Compound	Symmetry	Case	Method	Remark	Electron work function [eV]
tetragonal GdNi₄As₂(100) surface	#136	3.6 Å slab	HSE06	doubtful	4.42
β-U₂N₃(101̄1) surface	-	8.3 Å slab	LDA	-	3.31
rhombohedral LaRuCo₂(112̄0) surface	#160	6.2 Å slab	r2SCAN+rVV10	-	3.62
tetragonal CrMnAl₂(110) surface	#99	6.1 Å slab	vdW-DF2	-	4.69
monoclinic Ta₅Co(100) surface	#12	19.2 Å slab	N12	-	3.77
rhombohedral PtAg(101̄1) surface	#166	9.6 Å slab	HSE06	-	4.66
Pd2AuAg2In2	C2/m	(100) surface, 13.7 Å film	PBEsol	-	4.25
trigonal Sr₂CaAg₃(101̄0) surface	#164	13.9 Å slab	HSE06	-	2.72